First-principles data

Calculations on In3 Se4 [R-3m, no. 166] with r2SCAN+rVV10 yield a mean phonon frequency (In) of 104 cm-1 and a mean phonon frequency (Se) of 130 cm-1.